DFT results

orthorhombic Ta₂NbAlCN₃ [Pmm2, orthorhombic] / r2SCAN (remark: doubtful: the cell and its end members may not have kept one structure) / mixing energy relative to Nb₃AlCN₃ and Ta₃AlCN₃ in the Pmm2 structure -20.72 meV per atom